Computed values

Q: What does transition-state theory with Eckart tunneling on r²SCAN-D4//ωB97X-D3(BJ) give for the gas-phase protolysis CrO2Cl2 + (CH3)3CNH2 → CrO2((CH3)3CNH)Cl + HCl (remark: the same calculation in ωB97M-V missed its lab check on rates)?
A: The log₁₀ of the second-order rate constant (cm³ molecule⁻¹ s⁻¹) in the infinite-pressure limit at 100 °C is -19.3, the log₁₀ of the second-order rate constant (cm³ molecule⁻¹ s⁻¹) in the infinite-pressure limit at 200 °C is -18.5, the log₁₀ of the second-order rate constant (cm³ molecule⁻¹ s⁻¹) in the infinite-pressure limit at 300 °C is -17.9 and the log₁₀ of the second-order rate constant (cm³ molecule⁻¹ s⁻¹) in the infinite-pressure limit at 400 °C is -17.5.

Q: What does transition-state theory with Eckart tunneling on r²SCAN-D4//ωB97X-D3(BJ) give for the gas-phase reaction MoH2Cp2 + Si(NH2)(OSiH3)3 → MoH2(NH2)Cp + Si(OSiH3)3(cyclo[CHCHCHCHCH]) (second reactant: a molecular model of an amino group on oxide; surface modeled: silicon oxynitride) (remark: not checked against measurements; another of the model's groups binds in the highest saddle, which may lie too low; part of the path wasn't followed, so the barrier may be higher)?
A: The log₁₀ of the second-order rate constant (cm³ molecule⁻¹ s⁻¹) in the infinite-pressure limit at 100 °C is -49.9, the log₁₀ of the second-order rate constant (cm³ molecule⁻¹ s⁻¹) in the infinite-pressure limit at 200 °C is -43.2, the log₁₀ of the second-order rate constant (cm³ molecule⁻¹ s⁻¹) in the infinite-pressure limit at 300 °C is -38.7 and the log₁₀ of the second-order rate constant (cm³ molecule⁻¹ s⁻¹) in the infinite-pressure limit at 400 °C is -35.6.

Q: What does transition-state theory with Eckart tunneling on ωB97M-V//ωB97X-D3(BJ) give for the gas-phase protolysis Pt(CH3)2(cod) + H2O2 → Pt(CH3)(OOH)(cod) + CH4 (cod: 1,5-cyclooctadiene) (remark: this method missed its lab check on rates)?
A: The log₁₀ of the second-order rate constant (cm³ molecule⁻¹ s⁻¹) in the infinite-pressure limit at 100 °C is -29.7, the log₁₀ of the second-order rate constant (cm³ molecule⁻¹ s⁻¹) in the infinite-pressure limit at 200 °C is -26.6, the log₁₀ of the second-order rate constant (cm³ molecule⁻¹ s⁻¹) in the infinite-pressure limit at 300 °C is -24.5 and the log₁₀ of the second-order rate constant (cm³ molecule⁻¹ s⁻¹) in the infinite-pressure limit at 400 °C is -23.0.

Task: estimate the transition-state theory with Eckart tunneling on r²SCAN-D4//ωB97X-D3(BJ) result for the gas-phase silylation Ni(Me-amd)2 + SiH4 → Ni(Me-amd)(SiH3) + HMe-amd (HMe-amd: N,N'-dimethylacetamidine, Me-amd: N,N'-dimethylacetamidinate) (remark: not checked against measurements; needs a change of spin, so may be far slower).
Answer: log10 k_HPL (triplet pathway, T = 100 °C, k in cm³/molecule/s) -22.6, log10 k_HPL (triplet pathway, T = 200 °C, k in cm³/molecule/s) -20.2, log10 k_HPL (triplet pathway, T = 300 °C, k in cm³/molecule/s) -18.6 and log10 k_HPL (triplet pathway, T = 400 °C, k in cm³/molecule/s) -17.5

Task: estimate the transition-state theory with Eckart tunneling on PW6B95-D3(BJ)//ωB97X-D3(BJ) result for the gas-phase protolysis Ga(C2H5)2(CH3O) + CH3OH → Ga(C2H5)(CH3O)2 + C2H6 (remark: the same calculation in ωB97M-V missed its lab check on rates).
Answer: log₁₀ of the second-order rate constant (cm³ molecule⁻¹ s⁻¹) in the infinite-pressure limit at 100 °C -21.7, log₁₀ of the second-order rate constant (cm³ molecule⁻¹ s⁻¹) in the infinite-pressure limit at 200 °C -20.3, log₁₀ of the second-order rate constant (cm³ molecule⁻¹ s⁻¹) in the infinite-pressure limit at 300 °C -19.3 and log₁₀ of the second-order rate constant (cm³ molecule⁻¹ s⁻¹) in the infinite-pressure limit at 400 °C -18.6

Q: What does transition-state theory with Eckart tunneling on PW6B95-D3(BJ)//ωB97X-D3(BJ) give for the gas-phase protolysis SiH(CH3)2(N(CH3)2) + H2 → SiH2(CH3)(N(CH3)2) + CH4 (remark: the same calculation in ωB97M-V missed its lab check on rates)?
A: The log₁₀ of the second-order rate constant (cm³ molecule⁻¹ s⁻¹) in the infinite-pressure limit at 100 °C is -49.0, the log₁₀ of the second-order rate constant (cm³ molecule⁻¹ s⁻¹) in the infinite-pressure limit at 200 °C is -41.5, the log₁₀ of the second-order rate constant (cm³ molecule⁻¹ s⁻¹) in the infinite-pressure limit at 300 °C is -36.5 and the log₁₀ of the second-order rate constant (cm³ molecule⁻¹ s⁻¹) in the infinite-pressure limit at 400 °C is -33.0.

Q: What does transition-state theory with Eckart tunneling on PBE0-D3(BJ)//ωB97X-D3(BJ) give for the silyl-transfer reaction SiH2I2 + Si2Cl6 → SiHI2SiCl3 + SiHCl3 in the gas phase (remark: not checked against measurements)?
A: The log₁₀ of the second-order rate constant (cm³ molecule⁻¹ s⁻¹) in the infinite-pressure limit at 100 °C is -50.6, the log₁₀ of the second-order rate constant (cm³ molecule⁻¹ s⁻¹) in the infinite-pressure limit at 200 °C is -43.2, the log₁₀ of the second-order rate constant (cm³ molecule⁻¹ s⁻¹) in the infinite-pressure limit at 300 °C is -38.4 and the log₁₀ of the second-order rate constant (cm³ molecule⁻¹ s⁻¹) in the infinite-pressure limit at 400 °C is -35.1.

Task: estimate the transition-state theory with Eckart tunneling on PW6B95-D3(BJ)//ωB97X-D3(BJ) result for the gas-phase reaction SiBr(OH)3 + H2O → Si(OH)4 + HBr (remark: the same calculation in ωB97M-V missed its lab check on rates).
Answer: log₁₀ of the second-order rate constant (cm³ molecule⁻¹ s⁻¹) in the infinite-pressure limit at 100 °C -21.1, log₁₀ of the second-order rate constant (cm³ molecule⁻¹ s⁻¹) in the infinite-pressure limit at 200 °C -19.7, log₁₀ of the second-order rate constant (cm³ molecule⁻¹ s⁻¹) in the infinite-pressure limit at 300 °C -18.7 and log₁₀ of the second-order rate constant (cm³ molecule⁻¹ s⁻¹) in the infinite-pressure limit at 400 °C -18.0

Q: What does transition-state theory with Eckart tunneling on CCSD(T)//ωB97X-D3(BJ) give for the gas-phase reaction SiHCl(OCH3)2 + CH3OH → SiH(OCH3)3 + HCl (remark: the same calculation in ωB97M-V missed its lab check on rates)?
A: The log₁₀ of the second-order rate constant (cm³ molecule⁻¹ s⁻¹) in the infinite-pressure limit at 100 °C is -22.9, the log₁₀ of the second-order rate constant (cm³ molecule⁻¹ s⁻¹) in the infinite-pressure limit at 200 °C is -21.2, the log₁₀ of the second-order rate constant (cm³ molecule⁻¹ s⁻¹) in the infinite-pressure limit at 300 °C is -20.1 and the log₁₀ of the second-order rate constant (cm³ molecule⁻¹ s⁻¹) in the infinite-pressure limit at 400 °C is -19.3.

Q: What does transition-state theory with Eckart tunneling on CCSD(T)//ωB97X-D3(BJ) give for the gas-phase reaction WOFI3 + HI → WOI4 + HF (remark: the same calculation in ωB97M-V missed its lab check on rates; its basis overbinds saddles with such heavy atoms, so the barrier is probably too low)?
A: The log₁₀ of the second-order rate constant (cm³ molecule⁻¹ s⁻¹) in the infinite-pressure limit at 100 °C is -20.2, the log₁₀ of the second-order rate constant (cm³ molecule⁻¹ s⁻¹) in the infinite-pressure limit at 200 °C is -19.0, the log₁₀ of the second-order rate constant (cm³ molecule⁻¹ s⁻¹) in the infinite-pressure limit at 300 °C is -18.2 and the log₁₀ of the second-order rate constant (cm³ molecule⁻¹ s⁻¹) in the infinite-pressure limit at 400 °C is -17.5.

Q: What does transition-state theory with Eckart tunneling on PBE0-D3(BJ)//ωB97X-D3(BJ) give for the gas-phase abstraction Ir(Me-amd)(CO)2 + O → Ir(CH3NC(CH3)NCH2)(CO)2 + OH (Me-amd: N,N'-dimethylacetamidinate) (remark: not checked against measurements; in ωB97M-V at 300 °C it's limited by collisions, so only an upper bound; overstated, as the saddle lies below the reactants; the pair may be trapped as a complex)?
A: The log₁₀ of the second-order rate constant (cm³ molecule⁻¹ s⁻¹) in the infinite-pressure limit at 100 °C is -9.2, the log₁₀ of the second-order rate constant (cm³ molecule⁻¹ s⁻¹) in the infinite-pressure limit at 200 °C is -9.2, the log₁₀ of the second-order rate constant (cm³ molecule⁻¹ s⁻¹) in the infinite-pressure limit at 300 °C is -9.2 and the log₁₀ of the second-order rate constant (cm³ molecule⁻¹ s⁻¹) in the infinite-pressure limit at 400 °C is -9.2.

Q: What does transition-state theory with Eckart tunneling on r²SCAN-D4//ωB97X-D3(BJ) give for the gas-phase protolysis Sc(Me-amd)3 + N2H4 → Sc(Me-amd)2(NH2NH) + HMe-amd (HMe-amd: N,N'-dimethylacetamidine, Me-amd: N,N'-dimethylacetamidinate) (remark: the same calculation in ωB97M-V missed its lab check on rates; overstated, as the saddle lies below the reactants)?
A: The log₁₀ of the second-order rate constant (cm³ molecule⁻¹ s⁻¹) in the infinite-pressure limit at 100 °C is -14.3, the log₁₀ of the second-order rate constant (cm³ molecule⁻¹ s⁻¹) in the infinite-pressure limit at 200 °C is -12.7, the log₁₀ of the second-order rate constant (cm³ molecule⁻¹ s⁻¹) in the infinite-pressure limit at 300 °C is -12.2 and the log₁₀ of the second-order rate constant (cm³ molecule⁻¹ s⁻¹) in the infinite-pressure limit at 400 °C is -12.5.

Q: What does transition-state theory with Eckart tunneling on ωB97M-V//ωB97X-D3(BJ) give for the gas-phase ligand exchange SnH3Cl + AlH3 → SnH4 + AlH2Cl (remark: not checked against measurements; overstated, as the saddle lies below the reactants)?
A: The log₁₀ of the second-order rate constant (cm³ molecule⁻¹ s⁻¹) in the infinite-pressure limit at 100 °C is -9.4, the log₁₀ of the second-order rate constant (cm³ molecule⁻¹ s⁻¹) in the infinite-pressure limit at 200 °C is -9.5, the log₁₀ of the second-order rate constant (cm³ molecule⁻¹ s⁻¹) in the infinite-pressure limit at 300 °C is -9.8 and the log₁₀ of the second-order rate constant (cm³ molecule⁻¹ s⁻¹) in the infinite-pressure limit at 400 °C is -10.1.

Q: What does transition-state theory with Eckart tunneling on CCSD(T)//ωB97X-D3(BJ) give for the gas-phase reaction MoOF4 + H2O2 → MoO(OOH)F3 + HF (remark: the same calculation in ωB97M-V missed its lab check on rates; its basis overbinds saddles with such heavy atoms, so the barrier is probably too low)?
A: The log₁₀ of the second-order rate constant (cm³ molecule⁻¹ s⁻¹) in the infinite-pressure limit at 100 °C is -18.0, the log₁₀ of the second-order rate constant (cm³ molecule⁻¹ s⁻¹) in the infinite-pressure limit at 200 °C is -17.1, the log₁₀ of the second-order rate constant (cm³ molecule⁻¹ s⁻¹) in the infinite-pressure limit at 300 °C is -16.5 and the log₁₀ of the second-order rate constant (cm³ molecule⁻¹ s⁻¹) in the infinite-pressure limit at 400 °C is -16.0.

Task: estimate the transition-state theory with Eckart tunneling on r²SCAN-D4//ωB97X-D3(BJ) result for the abstraction Al(C2H5)3(g) + CF3(g) → Al(CH3CH)(C2H5)2(g) + CHF3(g).
Answer: log₁₀ of the second-order rate constant (cm³ molecule⁻¹ s⁻¹) in the infinite-pressure limit at 100 °C -14.5, log₁₀ of the second-order rate constant (cm³ molecule⁻¹ s⁻¹) in the infinite-pressure limit at 200 °C -14.4, log₁₀ of the second-order rate constant (cm³ molecule⁻¹ s⁻¹) in the infinite-pressure limit at 300 °C -14.4 and log₁₀ of the second-order rate constant (cm³ molecule⁻¹ s⁻¹) in the infinite-pressure limit at 400 °C -14.3

Q: What does transition-state theory with Eckart tunneling on CCSD(T)//ωB97X-D3(BJ) give for the gas-phase oxidative addition MoBr4 + H2O → MoH(OH)Br4 (remark: the same calculation in ωB97M-V missed its lab check on rates; a lower saddle may exist; needs a change of spin, so may be far slower; another path, which needs no crossing of spins, may set the rate; may be far slower at low pressure; its basis overbinds saddles with such heavy atoms, so the barrier is probably too low)?
A: The common logarithm of the limiting high-pressure second-order rate constant in cm³/(molecule·s) at 100 °C via the singlet pathway is -40.3, the common logarithm of the limiting high-pressure second-order rate constant in cm³/(molecule·s) at 200 °C via the singlet pathway is -34.6, the common logarithm of the limiting high-pressure second-order rate constant in cm³/(molecule·s) at 300 °C via the singlet pathway is -30.8 and the common logarithm of the limiting high-pressure second-order rate constant in cm³/(molecule·s) at 400 °C via the singlet pathway is -28.1.